Calculated properties

Ge3Si3N8 in #44 (ε_biax = +2.25% in the (100) plane) was studied in r²SCAN, where its longest distance from Si to its first shell of neighbours equals 1.956 Å and its strain normal to the (100) plane equals -0.733 %.
CoNiSi4 in C2/m (-1.5% biaxial strain in the (001) plane) was studied in GGA-PBEsol, where its longest distance from Si to its first shell of neighbours equals 2.750 Å and its strain normal to the (001) plane equals 1.530 %.
ZrTi3Si8 in #21 (-1% [100] uniaxial strain) was studied in GGA-PBEsol, where its longest distance from Si to its first shell of neighbours equals 3.277 Å and its mean transverse strain equals 0.073 %.
Within GGA-PBE, SiGeO4 in P21 (-1.5% biaxial strain in the (001) plane) is found to have a longest distance from Si to its first shell of neighbours of 1.639 Å and a strain normal to the (001) plane of 0.682 %.
PdNi7Si8 in #6 (ε_biax = -0.5% in the (010) plane) was studied in GGA-PBE, where its longest distance from Si to its first shell of neighbours equals 2.793 Å and its strain normal to the (010) plane equals 0.720 %.
Within r²SCAN, W2Si3Ge in #38 (ε_biax = +2.4% in the (001) plane) is found to have a longest distance from Si to its first shell of neighbours of 2.717 Å and a strain normal to the (001) plane of -0.771 %.
Within r²SCAN, silica in #56 (ε_biax = +2% in the (100) plane) is found to have a longest distance from Si to its first shell of neighbours of 1.623 Å and a strain normal to the (100) plane of -1.808 %.
Within r2SCAN+D3(BJ), orthorhombic silicon diselenide is found to have a longest distance from Si to its first shell of neighbours of 2.281 Å.
Ti3PtSi4 in #6 (+1% [010] uniaxial strain) was studied in GGA-PBE, where its longest distance from Si to its first shell of neighbours equals 2.817 Å and its mean transverse strain equals -0.392 %.
Within GGA-PBEsol, titanium monosilicide in #65 (at 7.5 GPa) is found to have a longest distance from Si to its first shell of neighbours of 2.741 Å and a change in volume of -4.660 %.
RuCoNiSi6 in #44 (ε_biax = +1% in the (001) plane) was studied in GGA-PBE, where its longest distance from Si to its first shell of neighbours equals 2.993 Å and its strain normal to the (001) plane equals -1.084 %.
Within DFT-LDA, Ge2SiN4 in #6 (+2% [010] uniaxial strain) is found to have a longest distance from Si to its first shell of neighbours of 1.792 Å and a mean transverse strain of -0.409 %.
Within GGA-PBE, Ti2NbVSi4 in #47 (ε_biax = +3% in the (001) plane) is found to have a longest distance from Si to its first shell of neighbours of 2.961 Å and a strain normal to the (001) plane of -2.881 %.
Within GGA-PBEsol, TiGeSi in #22 (ε_biax = +0.5% in the (001) plane) is found to have a longest distance from Si to its first shell of neighbours of 2.826 Å and a strain normal to the (001) plane of -0.179 %.
Within r²SCAN, SnSi2O6 in #5 (at 6 GPa) is found to have a longest distance from Si to its first shell of neighbours of 1.632 Å and a change in volume of -12.92 %.
Within GGA-PBEsol, FeCrSiGe in #4 (ε_biax = +0.5% in the (100) plane) is found to have a longest distance from Si to its first shell of neighbours of 2.591 Å and a strain normal to the (100) plane of -0.328 %.
Ni3PdSi4 in #6 (-1.2% [010] uniaxial strain) was studied in GGA-PBEsol, where its longest distance from Si to its first shell of neighbours equals 2.745 Å and its mean transverse strain equals 0.569 %.
PtNiSi2 in #31 (+2.4% [100] uniaxial strain) was studied in GGA-PBEsol, where its longest distance from Si to its first shell of neighbours equals 2.769 Å and its mean transverse strain equals -0.888 %.
TiSi2O6 in #5 (-3.6% [010] uniaxial strain) was studied in GGA-PBE, where its longest distance from Si to its first shell of neighbours equals 1.636 Å and its mean transverse strain equals 0.002 %.
Within GGA-PBE, Pt2Ni2SiGe3 in Pm (+1.2% uniaxial strain along [010]) is found to have a longest distance from Si to its first shell of neighbours of 2.943 Å and a mean transverse strain of -0.445 %.
Within GGA-PBE, Pd3Ni5Si8 in #8 (-1.5% [001] uniaxial strain) is found to have a longest distance from Si to its first shell of neighbours of 2.789 Å and a mean transverse strain of 0.486 %.
nickel monosilicide in #59 (+1.2% [010] uniaxial strain) was studied in GGA-PBEsol, where its longest distance from Si to its first shell of neighbours equals 2.371 Å and its mean transverse strain equals -0.556 %.
Within GGA-PBE, Sn3GeSi2N8 in Pm (-1% biaxial strain in the (001) plane) is found to have a longest distance from Si to its first shell of neighbours of 1.830 Å and a strain normal to the (001) plane of 0.754 %.
Within GGA-PBE, SiGe3O8 in #5 (ε_biax = -1.6% in the (010) plane) is found to have a longest distance from Si to its first shell of neighbours of 1.634 Å and a strain normal to the (010) plane of 0.730 %.